Calculated properties

CsK3Li2La2Cl12 (space group P-4m2) / PET-OMat-S (machine-learned potential) / energy of formation: -2.27 eV per atom
CaMn2PAs (space group P3m1) / DFT-LDA / energy of formation: -0.59 eV per atom